Calculated properties

At the rVV10 level, ZrWS4 (P2/m) shows an energy of formation of -1.1 eV per atom. At the SevenNet-0 (machine-learned potential) level, Ca2SbPSe6 (Fm-3m) shows a volume of 27 Å³ per atom. At the PET-OMAD-S (machine-learned potential) level, ordered Zr0.25Ti0.75Si (Pm) shows a shear modulus (Hill average) of 94.41 GPa and a Young's modulus (Hill average) of 232.0 GPa. According to DFT (PBE), ordered In0.5Ga0.5As0.5Sb0.5 (Pmm2) has a volume of 30 Å³ per atom.